According to RPBE+D3, ordered Si0.5Ge0.5O2 (space group #1) (remark: doubtful: it includes the strain energy of another functional's geometry) has a ΔE relative to the P21 configuration of -23.96 meV per atom.

According to SevenNet-0+D3(BJ) (machine-learned potential), GeN2OSi (space group #9) (Cc ordered phase, 71% dissimilar pairs) has a ΔE relative to the P21 configuration of -1.634 meV per atom.